DFT results

When the vacancy-Zn pair (V(In)–Zn(In)) in bixbyite In2O3 (6-fold O-coordinated In site (mean distance 2.18 Å) and 6-fold O-coordinated In site (mean distance 2.19 Å), total magnetic moment 3 μB for q = +1 and 2 μB for q = 0) is calculated with DD-r2SCAN (remark: the same atoms are lower as another defect; the spin is unsure), the total mass-weighted distortion ΔQ (+1/0) is 3.03 amu^½ Å and the maximum ionic displacement between the +1 and 0 charge states is 0.17 Å.
When a Cu interstitial in ordered In0.25Al0.75As [P-43m, no. 215] (alloy with an ordered atomic arrangement) is calculated with DD-RSH-CAM, the nearest-neighbor Cu-As distance (charge state +1) is 2.47 Å and the nearest-neighbor Cu-Al distance (charge state 0) is 2.49 Å.